When Be15SnSi16As32 (space group I-4) is calculated with r²SCANh, the calculated density is 4.21 g/cc and the energy above the lowest-energy combination of other phases is 45 meV/atom.
When MgHgTe$_{2}$ (space group R3m) is calculated with DD-r²SCANH with spin-orbit coupling, the computed VBM–CBM gap is 0.85 eV.
We ran r²SCANh on Ca8Mg8(NO4)(AsO4)7F8 (space group C2) and found that its mean atomic volume is 11.8 A^3/atom.
We ran r²SCAN+D4 on BiSbTe$_{2}$S (space group R3m) and found that its mean atomic volume is 31.2 A^3/atom.
We ran DFT-r2SCAN on Ti8Rh7Al15 (space group Imm2) and found that its modulus of rigidity is 94 GPa and its modulus of elasticity in tension is 235 GPa.
When VCo$_{2}$B$_{4}$ (space group Immm) is calculated with DFT-r2SCAN, the mean atomic volume is 7.7 A^3/atom.
We ran HSEsol on Cu$_{12}$Nb$_{3}$AsTe$_{16}$ (space group I$\bar{4}$3m) and found that its computed VBM–CBM gap is 0.33 eV.
We ran rev-vdW-DF2 on SrPbO$_{2}$ (space group P2$_{1}$/m) and found that its net magnetization is 0.00 μB per atom.
When MgPd$_{2}$In$_{3}$ (space group Cmcm) is calculated with DFT-r2SCAN, the modulus of rigidity is 40 GPa and the modulus of elasticity in tension is 101 GPa.
We ran DFT-r2SCAN on TiFe7 (space group Im-3m) and found that its net magnetization is 1.93 μB per atom.
We ran DFT-r2SCAN on LaIrO$_{4}$ (space group P2$_{1}$/c) and found that its computed VBM–CBM gap is 0.43 eV.
When Mn$_{10}$Pb$_{3}$Sn$_{3}$ (space group P$\bar{6}$2m) is calculated with DFT-r2SCAN, the enthalpy of formation is 0.14 eV atom⁻¹.
We ran DFT-HSE06 on InAsTe$_{3}$ (space group R3m) and found that its computed VBM–CBM gap is 1.01 eV.
We ran DFT-r2SCAN on a MgTi$_{3}$N$_{4}$(201) slab (space group Cmmm) (remark: on (201), next to N and Ti) and found that its DFT-r2SCAN reaction barrier for H$_{2}$ dissociation from the adsorbed molecular precursor is 0.69 eV, its r²SCAN barrier height E$_{b}$ for dissociative chemisorption of gaseous H$_{2}$ is 0.622 eV, its r2SCAN energy of H$_{2}$ fragments coadsorbed on neighboring sites is 0.39 eV and its DFT-r2SCAN transition-state energy for bond cleavage in H$_{2}$ is 0.62 eV.
We ran DFT-r2SCAN on a Ti$_{3}$H$_{2}$(013) slab (space group Immm) and found that its surface energy per unit area is 1.76 J m⁻².
When Gd$_{3}$YTa$_{12}$O$_{36}$ (space group Cm) is calculated with DFT-r2SCAN (remark: the magnetic order is undecided), the maximum local magnetic moment is 6.89 Bohr magnetons, the net magnetization is 0.13 T and the FM stabilisation energy against the most favourable competing order is 0.0 meV per magnetic atom.
We ran DFT-HSE06 on BaHo2O4 (space group Pnma) (remark: without spin-orbit coupling) and found that its HSE06 conduction-band complexity factor is 1.2, its smallest principal electron effective mass (HSE06) is 0.36 m0, its largest principal electron effective mass (HSE06) is 1.06 m0, its smallest HSE06 direct gap between the first and second conduction bands near the band edge is 0.47 eV, its assured n-type complexity factor calculated with the HSE06 hybrid functional is 1.2 and its assured DOS mass m$_{d}$* for electrons from HSE06 is 0.67 m0.
When Zr$_{6}$FeAl$_{2}$ (space group P$\bar{6}$2m) is calculated with r²SCAN+rVV10, the net magnetization is 0.00 μB per atom.
We ran DFT-r2SCAN on kagome FeSn (space group P6/mmm) and found that its enthalpy of formation is 0.07 eV atom⁻¹.
We ran r²SCAN+U on a V$_{3}$MoO$_{6}$(111) slab (space group Ia$\bar{3}$) (on: cation) (remark: with the H2O split) and found that its E$_{ads}$ (H$_{2}$O, metal/metalloid ion site) is -1.57 eV and its ΔΔE_ads(H$_{2}$O − NH$_{3}$) at a metal/metalloid ion site is -0.22 eV.
When a Zn$_{8}$In$_{8}$Al$_{7}$BO$_{32}$(110) slab (space group Fmm2) is calculated with DFT-r2SCAN, the surface energy per unit area is 1.22 J m⁻².
We ran r²SCAN+rVV10 on MgCd$_{4}$S$_{5}$ (space group I$\bar{4}$) and found that its calculated density is 4.31 g/cc, its energy above the lowest-energy combination of other phases is 13 meV/atom and its atomization energy per atom is 3.20 eV atom⁻¹.
We ran DFT-r2SCAN on a Ti$_{2}$Ga$_{5}$(100) slab (space group P4/mbm) and found that its surface energy per unit area is 1.52 J m⁻².
When Ba$_{3}$PdAs$_{2}$ (space group Pnma) is calculated with r²SCAN+rVV10, the enthalpy of formation is -1.19 eV atom⁻¹.